Calculated properties

1. BiScSb₂Se₆, free-standing 2D crystal: DFT-PBEsol effective mass of electrons 0.19 m_0